| compound | system | method | remark | free energy of adsorption with harmonic vibrational contributions at 200 °C and 10 Pa [eV] | free energy of adsorption with harmonic vibrational contributions at 300 °C and 10 Pa [eV] | free energy of adsorption with harmonic vibrational contributions at 400 °C and 10 Pa [eV] |
|---|---|---|---|---|---|---|
| atomic fluorine adsorbed on iridium (100) | - | RPBE//rev-vdW-DF2 | the same calculation in rev-vdW-DF2 missed its lab check on binding energies | -2.35 | -2.14 | -1.93 |
| Ni(Me-amd)2 adsorbed on Al-terminated Ni2Al3(10-11) | Me-amd: N,N'-dimethylacetamidinate | RPBE//rev-vdW-DF2 | the same calculation in rev-vdW-DF2 missed its lab check on binding energies; some starts fell apart, so it may be short-lived | -1.44 | -1.08 | -0.73 |
| Al(EtCp) adsorbed on Al/Ru-terminated RuAl(110) | - | RPBE//rev-vdW-DF2 | the same calculation in rev-vdW-DF2 missed its lab check on binding energies | -0.70 | -0.42 | -0.14 |
| adsorbed ZrI$_{4}$ on the Al-terminated ZrAl$_{3}$(110) slab in the D0₂₃ structure | - | rev-vdW-DF2 | this method missed its lab check on binding energies | -1.35 | -1.07 | -0.79 |
| cyclo[C(CH2)CHCHCHCH] adsorbed on Rh(100) | - | rev-vdW-DF2 | this method missed its lab check on binding energies | -2.67 | -2.38 | -2.09 |
| SiBrI$_{3}$ on the Mo/Si-terminated (110) surface of tetragonal MoSi$_{2}$ | - | r²SCAN+rVV10//rev-vdW-DF2 | the same calculation in rev-vdW-DF2 missed its lab check on binding energies | -1.66 | -1.39 | -1.12 |
| Al(acac)I2 on the Al-terminated NiAl(100) surface | acac: acetylacetonate | r²SCAN+rVV10//rev-vdW-DF2 | the same calculation in rev-vdW-DF2 missed its lab check on binding energies | -2.54 | -2.22 | -1.91 |
| CuCl adsorbed on Al/Cu-terminated θ-CuAl2(101) | - | RPBE//rev-vdW-DF2 | the same calculation in rev-vdW-DF2 missed its lab check on binding energies | -1.60 | -1.37 | -1.13 |
| SiH$_{2}$Br$_{2}$/ZrSi$_{2}$(021) (c < a < b setting, Si-terminated) | - | optB88-vdW//rev-vdW-DF2 | the same calculation in rev-vdW-DF2 missed its lab check on binding energies | 0.68 | 0.94 | 1.18 |